Calculated properties

At the r2SCAN level, substitutional W on an Zn site with added H near the amorphous Al<sub>2</sub>O<sub>3</sub>/amorphous InGaZn<sub>4</sub>O<sub>7</sub> interface (distance from interface 1 into the amorphous InGaZn<sub>4</sub>O<sub>7</sub>: 6.9 Å) (remark: one site in one model; not checked against measurements) shows a binding energy relative to interstitial H 6.9 Å into amorphous InGaZn<sub>4</sub>O<sub>7</sub>, bound positive, Fermi level at the amorphous InGaZn<sub>4</sub>O<sub>7</sub> valence band edge of -1.01 eV, an energy to release H to an interstitial site 6.9 Å into amorphous InGaZn<sub>4</sub>O<sub>7</sub>, Fermi level at mid-gap of amorphous InGaZn<sub>4</sub>O<sub>7</sub> of -1.01 eV and an E<sub>b</sub>(H) referenced to H interstitial 6.9 Å inside a-InGaZn<sub>4</sub>O<sub>7</sub>, bound > 0, E<sub>F</sub> = E<sub>C</sub> of a-InGaZn<sub>4</sub>O<sub>7</sub> of -1.01 eV.